First-principles data

1. NaCdAcBr₆ [P3̄1c, trigonal]: r²SCAN+rVV10 occupied Br 4p band centre relative to the VBM -1.09 eV
2. K₂CrHf₂S₆ [C2/m, monoclinic]: r2SCAN occupied S 3p band centre relative to the VBM -3.93 eV
3. CsTlCu₂Se₂ [Cmcm, orthorhombic]: r²SCAN+rVV10 occupied Cu 3d band centre relative to the VBM -2.14 eV, per-atom electron population of the occupied Se(4p) states 4.8, occupied Se 4p band centre relative to the VBM -2.21 eV
4. K₂EuGeSe₅ [P2₁/c, monoclinic]: r²SCAN+rVV10 occupied Ge 4s band centre relative to the VBM -10.92 eV, per-atom electron population of the occupied Ge(4p) states 2.3, per-atom electron population of the occupied Se(4p) states 4.6, occupied Se 4p band centre relative to the VBM -3.64 eV
5. K2Th2SnTe6 [C2/m]: r²SCAN+rVV10 occupied Sn 5s band centre relative to the VBM -5.21 eV, per-atom electron population of the occupied Sn(5p) states 1.8, per-atom electron population of the occupied Te(5s) states 1.7, occupied Te 5s band centre relative to the VBM -10.15 eV, per-atom electron population of the occupied Te(5p) states 4.6, occupied Te 5p band centre relative to the VBM -1.68 eV
6. Y₂Sc₄Te₉ [P3̄c1, trigonal]: r²SCAN+rVV10 occupied Te 5p band centre relative to the VBM -2.35 eV
7. BaCeInBr₆ [P3̄1c, trigonal]: r²SCAN+U occupied In 5s band centre relative to the VBM -2.44 eV, per-atom electron population of the occupied In(5p) states 0.7, per-atom electron population of the occupied Br(4p) states 5.5, occupied Br 4p band centre relative to the VBM -2.29 eV
8. RbSb2Se4 [P-1]: r²SCAN+rVV10 occupied Se 4p band centre relative to the VBM -2.49 eV
9. C10H9BrRu [P21/m]: r²SCAN+rVV10 occupied Br 4p band centre relative to the VBM -3.06 eV
10. Cs₂NaSbS₄ [Fddd, orthorhombic]: r²SCAN+rVV10 occupied S 3p band centre relative to the VBM -1.21 eV
11. CuPt-ordered Ga₂AsP: r2SCAN occupied As 4p band centre relative to the VBM -3.00 eV, per-atom electron population of the occupied P(3p) states 3.7, occupied P 3p band centre relative to the VBM -3.33 eV
12. C₁₉H₁₆ClRh [C2, monoclinic]: r²SCAN+rVV10 occupied Cl 3p band centre relative to the VBM -3.34 eV
13. LiCuIn2Te4 [I-4]: r²SCAN+rVV10 occupied Te 5s band centre relative to the VBM -11.10 eV, per-atom electron population of the occupied Te(5p) states 4.5, occupied Te 5p band centre relative to the VBM -2.55 eV
14. BaAuPuTe₃ [Cmcm, orthorhombic]: r²SCAN+rVV10 occupied Pu 5f band centre relative to the VBM -1.12 eV, per-atom electron population of the occupied Te(5s) states 1.7, occupied Te 5s band centre relative to the VBM -11.30 eV, per-atom electron population of the occupied Te(5p) states 4.7, occupied Te 5p band centre relative to the VBM -2.80 eV
15. PbTe₂ [Pnnm, orthorhombic]: r²SCAN+rVV10 occupied Te 5p band centre relative to the VBM -2.81 eV
16. CsLiTlBr3 [P21/m]: r²SCAN+rVV10 occupied Br 4p band centre relative to the VBM -1.58 eV